Crystal  Space group  Theory  CIELAB lightness L*  a* coordinate in CIELAB color space  b*  CIE 1976 a,b chroma
hexagonal Pt2PTe2  P6_3/mmc  r²SCAN+rVV10  81  0.00  3  3
tetragonal Ca2LaMg  P4mm  r²SCAN  83  2  5  6
cubic Y7Al  Fm-3m  r²SCAN  80  1  8  8
LaMgRu  P-62m  r²SCAN  84  0.00  2  2
orthorhombic PdPtB  Pmn2_1  r²SCAN  74  -2  4  4
trigonal YSc3C2Te2  P3m1  r²SCAN  68  -1  11  11
tetragonal La3Cu4As4O2  I4/mmm  r²SCAN  75  -4  5  6
orthorhombic La3Pt4Ga4  Immm  r²SCAN  75  2  2  3
tetragonal LaPd4S2  P4_2/mnm  r²SCAN  75  2  4  5
monoclinic YPtAl11  C2/m  r²SCAN  90  1  1  2
rhombohedral CaIrO3 (calcium iridate)  R-3c  r²SCAN  60  -1  -8  8
tetragonal ordered Zr0.5Ti0.5Bi2  I422  r²SCAN+rVV10  81  0.00  -1  1
monoclinic La3Au7Si4  C2/m  r²SCAN  79  0.00  2  2
tetragonal V2Cr3  I4/mmm  r²SCAN  79  -2  -1  2
ScZn2Ga3  Cmmm  r²SCAN  86  0.00  0.00  0.00
tetragonal ZrCuSi  P4/nmm  r²SCAN  74  -2  0.00  2
Ag2Au  C2/m  r²SCAN  94  -7  24  26
rhombohedral Sr3CaY3Se8  R-3m  r²SCAN+rVV10  47  0.00  -7  7
orthorhombic Hf5ZrZn6  Immm  r²SCAN  80  -2  1  2
HfMnGa  P63/mmc  r²SCAN  77  3  1  3
orthorhombic Pb2CdPtO6  Cmmm  r²SCAN  53  0.00  1  1
hexagonal MgAuIn  P-62m  r²SCAN  85  0.00  -4  4
orthorhombic Sc6Pt5Ag  Immm  r²SCAN  74  4  31  31
Hf2Pt9Ge  P4/mmm  r²SCAN  80  1  -1  2